compound & system & method & remark & result \\
\hline
(110)-oriented rutile TiO$_2$ with a bare surface & ligand transfer O* + Hhfac → O-H* + hfac*, which hands hfac to a top Ti atom (originally bonded to 5 O), 1.15 nm² cell & RPBE//r2SCAN+rVV10 & not checked against measurements; sensitive to the slab's thickness & E(TS) − E(adsorbed state) -0.13 eV; E$_{TS}$ relative to the separated reactants 0.42 eV; E$_a$,rev 0.15 eV; highest overall barrier between any state and a later state on the energy profile 0.55 eV \\
subsurface interstitial P under the W(100) surface & 1.2 P atoms/nm², most stable site 2.15 to 4.3 Å deep & rev-vdW-DF2 & metastable, as a structure with a displaced host atom lies over 1 eV lower & frozen-host frequency of the lowest-lying of the three vibrational modes of the phosphorus atom 415 cm⁻¹; intermediate frequency among the three frozen-host vibrational modes of the phosphorus atom 417 cm⁻¹; highest of the three P normal-mode frequencies in a rigid host 619 cm⁻¹ \\